WO3 (Pbcn), +0.5% uniaxial strain along [100] by r2SCAN -> calculated band gap 1.95 eV; vs experiment: WO3 (P21/c): band gap = 2.7 eV (n-type)
LaAuGa6 (P4/mmm), at 20 GPa by HSE12s -> calculated band gap 0.00 eV